Computed values

Calculations on a NH-decorated O vacancy near the interface of amorphous Al$_{2}$O$_{3}$ on a β-Ga$_{2}$O$_{3}$($\bar{2}$01) substrate (1.1 Å into the a-Al$_{2}$O$_{3}$ from interface 1) with TASK (remark: one site in one model; one charge is only metastable; the passivant doesn't stay bonded at the defect; includes a wider rearrangement of the stack; the same calculation in HSE06 missed its lab check) yield an ε(+4/+3) − E$_{VBM}$(β-Ga$_{2}$O$_{3}$) of -0.47 eV. With r2SCAN meta-GGA, we obtain for H interstitial near the a-SiO$_{2}$/β-Ga$_{2}$O$_{3}$(010) interface (depth of 1.6 Å in amorphous SiO$_{2}$ from interface 2, 1 O neighbor(s) in charge state +1, 1 Ga neighbor(s) in charge state -1) (remark: one site in one model; includes a wider rearrangement of the stack; its depth differs with its charge; the same calculation in HSE06 missed its lab check) an ε(+1/-1) − E$_{VBM}$(β-Ga$_{2}$O$_{3}$) of 2.41 eV.